Calculated properties

According to r2SCAN+rVV10, the etch step (*N)2(*NH)Zr(NH2) + HCl(g) → (*N)2(*NH)ZrCl + NH3(g) (HCl replacing NH2; Zr in place of the reacting Si atom; the site also has a dative bond to *NH) on β-Si3N4(0001) with surface group densities of 6.0 nm⁻² for NH2 and 6.0 nm⁻² for NH (cell area 1.50 nm²) has an equilibrium length of the product's new Zr-Cl bond of 2.47 Å.
According to r2SCAN+rVV10, the etch step *Zr + *OH + HCl(g) + H2O(g) → *Zr-Cl + H2O(g) + H2O(g) (HCl turning OH into H2O, with H2O as the proton's relay) on hydroxyl-terminated monoclinic-phase ZrO2(-111) carrying 4.5 bridging OH groups per nm² (1.33 nm² supercell) has a d_Zr-Cl (new bond, product) of 2.49 Å.